Computed values

| Formula | System | Functional | Remark | Initial-state contribution to the O 1s binding energy shift from the average over O atoms in the defect-free film [eV] | Defect-induced initial-state shift in the O 1s binding energy of the same atom [eV] |
|---|---|---|---|---|---|
| amorphous In-Ga-Zn oxide (In:Ga:Zn = 3:2:1) | O atom (bonded to 3 In and 1 Ga; 2.84 Å from the defect) at an O vacancy holding two H (charge +2; as one H on metal and a hydroxyl; the missing O was bonded to 3 In and 1 Ga; nearest metals In at 2.1 Å, In at 2.2 Å, Ga at 2.4 Å, In at 2.4 Å and Ga at 3.7 Å) | r2SCAN | not checked against measurements; a learned potential made the glass; without the cell's charged background, about 0.2 eV higher per unit of positive charge; with the core hole its sign may differ | 0.45 | 0.28 |